Computed values

r²SCAN+U predicts that ZnCo4SiO8 in Imm2, #44 has a volumetric mass density of 5.62 g/cm³.